As2Sb2S3Te3 (R-3m); TM; calculated VBM–CBM gap: 0.00 eV